Computed values

BaLaPt2 in R-3m | r²SCAN | N(E_F) including spin-orbit coupling: 0.52 per eV per atom
AuPd4Sb in C2/m | r²SCAN | N(E_F) including spin-orbit coupling: 0.46 per eV per atom
SnTa4B3 in P6_3/mmc | r²SCAN | N(E_F) including spin-orbit coupling: 0.23 per eV per atom
Al4Pt3MnY2 in P-4m2 | r²SCAN | N(E_F) including spin-orbit coupling: 0.51 per eV per atom | SOC-corrected cohesive energy: 5.14 eV atom⁻¹
BiCu4Sr in F-43m | r²SCAN | N(E_F) including spin-orbit coupling: 0.30 per eV per atom
ReAg3Br6Cl2 in C2/m | r²SCAN+rVV10 | N(E_F) including spin-orbit coupling: 0.37 per eV per atom
TaCa3O6 in C2/m | r²SCAN | N(E_F) including spin-orbit coupling: 0.14 per eV per atom | SOC-corrected cohesive energy: 6.11 eV atom⁻¹
Mo3W2Nb3 in Immm | r²SCAN | N(E_F) including spin-orbit coupling: 0.44 per eV per atom
AuIr2CoLa6 in R3 | r²SCAN | N(E_F) including spin-orbit coupling: 0.75 per eV per atom
Ga2Pt2Mg in Pmmn | r²SCAN | N(E_F) including spin-orbit coupling: 0.32 per eV per atom
Au4Sr2Ba5 in C2/m | r²SCAN | N(E_F) including spin-orbit coupling: 0.73 per eV per atom
Pd2Cu2Au3 in C2/m | r²SCAN | N(E_F) including spin-orbit coupling: 0.30 per eV per atom
Au2AsTe in Cm | r²SCAN+rVV10 | N(E_F) including spin-orbit coupling: 0.29 per eV per atom
Ni3IrCu2 in Fddd | r²SCAN | N(E_F) including spin-orbit coupling: 0.89 per eV per atom | SOC-corrected cohesive energy: 4.60 eV atom⁻¹
Au2CuPd5 in I4/mmm | r²SCAN | N(E_F) including spin-orbit coupling: 0.83 per eV per atom
AlZn3Pt2Li2 in P-4m2 | r²SCAN | N(E_F) including spin-orbit coupling: 0.28 per eV per atom | SOC-corrected cohesive energy: 3.34 eV atom⁻¹